Calculated properties

| compound | system | method | quadrupole coupling eQVzz/h of ⁶⁹Ga [MHz] | net spin on the atom (in its Voronoi cell) [electrons] |
|---|---|---|---|---|
| gallium nitride (GaN) | Li-for-Ga substitution, charge 0, spin 1, about Cs symmetry, nucleus: Ga with 4 N at 1.94 to 1.95 Å, 3.54 Å from the atom with the most spin | DD-PBE0 on HSE06 geometries | -1.69 | -0.002 |